DFT results

- α-cristobalite SiO2(101) at a single-silanol coverage of 4.9 groups/nm², etch step (*O)3Sn(OH) + HF(g) + H2O(g) → (*O)3SnF + H2O(g) + H2O(g) (HF replacing OH, with H2O as the proton's relay; Sn in place of the reacting Si atom), simulation cell of 1.63 nm²: r²SCAN+rVV10 (remark: a lower adsorbed state, with the proton already passed, may exist; the saddle covers only a later part of the step) change in zero-point energy from the adsorbed reactant to the transition state 0.02 eV
- pristine W(110), reaction MoCl5 → MoCl4* + Cl* at a full inhibitor layer of bis(dimethylamino)dimethylsilane (bound by SiMe2(NMe2)2 → SiC4H12N* + C2H6N*; 1.3 per nm²), less one molecule per cell,, A = 1.48 nm² per cell: rev-vdW-DF2//r²SCAN+rVV10 (remark: not checked against measurements) energy of the transition state with respect to the separated reactants -5.66 eV, ΔE‡ (from the adsorbed state) 0.42 eV, shift of the transition-state energy by the inhibitor, inhibited less uninhibited surface, each at its best site 0.48 eV, ΔE_rxn (separated reactants → adsorbed products) -5.95 eV
- HfF4(100), reaction Hf* + 4 F* + 3 Hacac(g) → Hf vacancy + HfF(acac)3(g) + 3 HF(g) at a top Hf atom (originally bonded to 6 F), surface area of 1.52 nm² per cell: HSE06-D3(BJ)//r²SCAN+rVV10 (remark: r2SCAN+rVV10 missed its lab check on which materials etch) ΔE_overall per atom removed 2.99 eV
- a-InGaZnO4 cooled at a rate of 270 × 10¹² K/s, O atom (bonded to 3 In and 1 Ga at 1.82 to 2.56 Å), non-defective cell, melt-quench realization 3: r²SCAN with semicore states (remark: such values missed their lab check; a learned potential made the glass) ¹⁷O NMR quadrupolar coupling parameter C_Q -4.65 MHz
- bare Ru(0001) versus β-Si3N4(0001) with 6.0 OH and 6.0 NH per nm², initial uptake of (1,3-cyclohexadiene)(p-cymene)ruthenium with no inhibitor, precursor at 10 Pa: transition-state theory on optB88-vdW//r²SCAN+rVV10 (no better than guessing on published processes) (remark: r2SCAN+rVV10 missed its lab check on sticking probabilities; first steps on ideal surfaces, not a film's selectivity; the limits are for a further step that takes 1 s or no time; the slab has a lower form; this approach missed its lab check on selectivity; uptake on Ru(0001) may be too high; uptake on hydroxylated Si3N4 may be too low) log₁₀ of uptake rate on Ru(0001) over hydroxylated Si3N4 (lower limit, 150 °C) 11.1, log₁₀ of uptake rate on Ru(0001) over hydroxylated Si3N4 (lower limit, 250 °C) 10.0, log₁₀ of uptake rate on Ru(0001) over hydroxylated Si3N4 (lower limit, 350 °C) 9.3, log₁₀ of uptake rate on Ru(0001) over hydroxylated Si3N4 (upper limit, 150 °C) 14.4, log₁₀ of uptake rate on Ru(0001) over hydroxylated Si3N4 (upper limit, 250 °C) 15.5, log₁₀ of uptake rate on Ru(0001) over hydroxylated Si3N4 (upper limit, 350 °C) 16.3
- hexagonal Ru in P63/mmc, [1-210] step (for a miscut toward (10-10)) on the (10-11) surface, monolayer-high step on the unreconstructed (40-43) vicinal surface, 18.2 Å wide terraces with closely spaced top two planes, PBEsol minimum-energy edge termination with 8-fold coordinated Ru as its least coordinated atom: r²SCAN+rVV10 on rescaled PBEsol geometries (remark: this method missed its lab check; depends on the convention for the terraces' area, here their perpendicular projection) step formation energy E_step per unit cell along the step 307 meV, step energy per unit length 113.7 meV/Å
- Al(CH3)I2 adsorbed on Cu(111): r²SCAN+rVV10//rev-vdW-DF2 (remark: the same calculation in rev-vdW-DF2 missed its lab check on binding energies) free energy of adsorption with harmonic vibrational contributions at 200 °C and 10 Pa -1.43 eV, free energy of adsorption with harmonic vibrational contributions at 300 °C and 10 Pa -1.16 eV, free energy of adsorption with harmonic vibrational contributions at 400 °C and 10 Pa -0.90 eV
- amorphous In-Ga-Zn oxide (In:Ga:Zn = 4:1:1), In atom (with a share of the trapped electrons; neighbours O at 2.14, 2.24, 2.27 and 2.31 Å; nearest metal Zn at 2.80 Å; 2.67 Å from the defect) at interstitial H (charge -1; as a hydroxyl; nearest metals In at 2.3 Å, Zn at 2.4 Å, In at 2.5 Å, Zn at 2.5 Å and In at 2.7 Å): r²SCAN (remark: not checked against measurements; a learned potential made the glass; it may ionize in a larger cell; metals trap two of the electrons, and in HSE06 such forms are almost never as stable as charge +1; without the cell's charged background, about 0.2 eV higher per unit of positive charge; with the core hole its sign may differ) initial-state In 1s core-level binding energy shift relative to the In average in the defect-free film 0.23 eV, initial-state contribution to the In 1s binding energy shift, referenced to the same atom with no defect present 0.35 eV